Simulation summary

When V3Hf2Ta3C8 (No. 6) (+3% isotropic strain within the (100) plane) is calculated with r²SCAN+rVV10, the density of states within about 0.4 eV of the Fermi energy is 0.472 states/eV per atom.

When Ga2TaNbN4 (No. 156) (P3m1 ordering, 20% unlike pairs) is calculated with PBE, the E − E(P-6m2 order, 40% unlike pairs) is 33.83 meV atom⁻¹.